Simulation summary

According to LDA + Kubo-Greenwood on PBEsol geometries, a random distribution of Ti on the Al sublattice of TiAl (space group P4/mmm) (2.9 defects per 100 lattice sites, i.e. 6% of the Al sublattice, static lattice, directionally averaged) (remark: not checked against measurements) has a ρ0 of 57.2 μΩ·cm and a concentration-normalised residual resistivity of the defects of 19 μΩ cm per % of sites.
At the r2SCAN + Kubo-Greenwood on PBEsol geometries level, structurally amorphous PtAl (liquid-quenched, without atomic vibrations) (remark: this method missed its lab check on glasses; a learned potential made the glass) shows a ρ_res of 134 μΩ·cm.
According to LDA + Kubo-Greenwood on PBEsol geometries, randomly located tantalum vacancy defects (V_Ta) in TaSi2 (space group P6222) (5.8 defects per 100 lattice sites, i.e. 17% of the Ta sublattice, static lattice, directionally averaged) (remark: not checked against measurements) has a ρ0 of 182 μΩ·cm and a concentration-normalised residual resistivity of the defects of 31 μΩ cm per % of sites.
According to r2SCAN + Kubo-Greenwood on PBEsol geometries, randomly located oxygen interstitial defects (O_i) in Al (space group Fm-3m) (concentration of 5.8 per 100 host sites, no thermal vibrations, isotropic average) (remark: not checked against measurements) has a ρ0 of 17.9 μΩ·cm and a concentration-normalised residual resistivity of the defects of 3.1 μΩ cm per % of sites.
According to LDA + Kubo-Greenwood on PBEsol geometries, a random distribution of Ru on the Al sublattice of RuAl (space group Pm-3m) (6.1 defects per 100 lattice sites, i.e. 12% of the Al sublattice, static lattice, directionally averaged) (remark: not checked against measurements; run without spin, though such a defect may be magnetic) has a ρ0 of 53.0 μΩ·cm and a concentration-normalised residual resistivity of the defects of 8.6 μΩ cm per % of sites.
At the PBEsol + Kubo-Greenwood level, chemical (antisite) disorder in Al3Zr (space group I4/mmm) (D0_23 structure, long-range order parameter S = 0.49 (1 = ordered, 0 = random), static lattice, orientationally averaged) (remark: not checked against measurements; a cell changed shape, which a film might not allow) shows a ρ0 of 129 μΩ·cm.
At the LDA + Kubo-Greenwood on PBEsol geometries level, randomly located zirconium vacancy defects (V_Zr) in ZrN (space group Fm-3m) (12.0 defects per 100 lattice sites, i.e. 24% of the Zr sublattice, static lattice, directionally averaged) (remark: not checked against measurements; the cells have too few levels near the Fermi level for a sure extrapolation; the true value may be far higher, owing to localization; it may even be an insulator) shows a ρ0 of 1570 μΩ·cm and a concentration-normalised residual resistivity of the defects of 130 μΩ cm per % of sites.
According to LDA + Kubo-Greenwood on PBEsol geometries, randomly placed Ru atoms on Al sites in Ru2Al3 (space group I4/mmm) (12.0 per 100 lattice sites, or 20% of the Al sites, atoms at rest, averaged over directions) (remark: not checked against measurements; run without spin, though such a defect may be magnetic; a cell changed shape, which a film might not allow) has a ρ0 of 230 μΩ·cm and a concentration-normalised residual resistivity of the defects of 19 μΩ cm per % of sites.
According to r2SCAN + Kubo-Greenwood on PBEsol geometries, randomly placed Al vacancies in AuAl2 (space group Fm-3m) (5.8 per 100 lattice sites, or 9% of the Al sites, atoms at rest, averaged over directions) (remark: not checked against measurements; spin-orbit coupling, which is left out, would probably raise it) has a ρ0 of 40.5 μΩ·cm and a concentration-normalised residual resistivity of the defects of 7.0 μΩ cm per % of sites.
At the PBEsol + Kubo-Greenwood level, randomly placed Si vacancies in Cr3Si (space group Pm-3n) (6.2 per 100 lattice sites, or 25% of the Si sites, atoms at rest, averaged over directions) (remark: not checked against measurements; the extrapolation to zero broadening is over 20% unsure) shows a ρ0 of 49.9 μΩ·cm and a concentration-normalised residual resistivity of the defects of 8.0 μΩ cm per % of sites.
At the PBEsol + Kubo-Greenwood level, chemical (antisite) disorder in Al3Lu (space group Pm-3m) (long-range order parameter S = 0.00, with 1 fully ordered and 0 fully disordered, static lattice, directionally averaged) (remark: not checked against measurements; the lattice partly rebuilt itself on relaxing; a cell changed shape, which a film might not allow) shows a ρ0 of 102 μΩ·cm.
According to LDA + Kubo-Greenwood on PBEsol geometries, structurally amorphous Ti36W54N10 (liquid-quenched, without atomic vibrations) (remark: the same calculation in r2SCAN missed its lab check on glasses; its elements have begun to separate, so it may depend on the cell's size; a learned potential made the glass) has a ρ_res of 135 μΩ·cm.
At the PBEsol + Kubo-Greenwood level, a random distribution of Si on the W sublattice of WSi2 (space group I4/mmm) (3.2 defects per 100 lattice sites, i.e. 10% of the W sublattice, static lattice, directionally averaged) (remark: not checked against measurements; the host has few or slow carriers, so it may be off severalfold) shows a ρ0 of 269 μΩ·cm and a concentration-normalised residual resistivity of the defects of 85 μΩ cm per % of sites.
At the LDA + Kubo-Greenwood on PBEsol geometries level, randomly located hydrogen interstitial defects (H_i) in Ta (space group Im-3m) (concentration of 12.0 per 100 host sites, no thermal vibrations, isotropic average) (remark: not checked against measurements) shows a ρ0 of 7.8 μΩ·cm and a concentration-normalised residual resistivity of the defects of 0.65 μΩ cm per % of sites.
At the r2SCAN + Kubo-Greenwood on PBEsol geometries level, chemical (antisite) disorder in RhAl (space group Pm-3m) (long-range order parameter S = 0.00, with 1 fully ordered and 0 fully disordered, static lattice, directionally averaged) (remark: not checked against measurements; the lattice partly rebuilt itself on relaxing; a cell changed shape, which a film might not allow; not fully relaxed) shows a ρ0 of 170 μΩ·cm.
According to r2SCAN + Kubo-Greenwood on PBEsol geometries, randomly located nitrogen interstitial defects (N_i) in Co (space group P63/mmc) (6.2 defects per 100 lattice sites, initialized ferromagnetically, no phonons, orientationally averaged, Mott two-current model without spin mixing) (remark: not checked against measurements; spin mixing could raise it; functionals differ widely on it; this functional tends to overestimate metals' moments) has a ρ0 of 59.9 μΩ·cm and a concentration-normalised residual resistivity of the defects of 9.6 μΩ cm per % of sites.